Calculated properties

LiMgTiF6 (P312) | HSE06 | scattering efficiency of the strongest Raman line above 50 cm⁻¹ in HSE06: 4.6 10⁻⁹ per cm and steradian | scattering efficiency of all the Raman lines above 50 cm⁻¹, longitudinal ones aside, in HSE06: 18.4 10⁻⁹ per cm and steradian | share of the strongest Raman line in the spectrum's area, in HSE06: 25 % | highest vibration at Γ, without the longitudinal shift, in HSE06: 541 cm⁻¹
ordered HgAs1.5P0.5 (P21) | HSE06 | scattering efficiency of the strongest Raman line above 50 cm⁻¹ in HSE06: 2714.8 10⁻⁹ per cm and steradian | scattering efficiency of all the Raman lines above 50 cm⁻¹, longitudinal ones aside, in HSE06: 14525.8 10⁻⁹ per cm and steradian | share of the strongest Raman line in the spectrum's area, in HSE06: 19 % | highest vibration at Γ, without the longitudinal shift, in HSE06: 385 cm⁻¹
SrGe2Br6 (Pa-3) | HSE06 | scattering efficiency of the strongest Raman line above 50 cm⁻¹ in HSE06: 92.7 10⁻⁹ per cm and steradian | scattering efficiency of all the Raman lines above 50 cm⁻¹, longitudinal ones aside, in HSE06: 423.0 10⁻⁹ per cm and steradian | share of the strongest Raman line in the spectrum's area, in HSE06: 22 % | highest vibration at Γ, without the longitudinal shift, in HSE06: 236 cm⁻¹